Computed values

Task: estimate the DFT-PBE result for Rb₃Cl₂Br (P-3m1, no. 164).
Answer: ρ_calc 3.338 g/cm³, mean nearest-neighbour distance 3.474 angstrom, a-axis length 5.731 angstrom, cell parameter along the c axis 7.120 angstrom and mean first-shell distance ⟨R⟩ for the Rb site 3.717 angstrom

Q: What does DFT-PBE give for Mg₅STe₄ (R3m, no. 160)?
A: The ρ_calc is 3.448 g/cm³, the mean nearest-neighbour distance is 2.703 angstrom, the a-axis length is 4.481 angstrom, the cell parameter along the c axis is 55.15 angstrom and the avg. NN distance at the Mg site (4 neighbors) is 2.753 angstrom.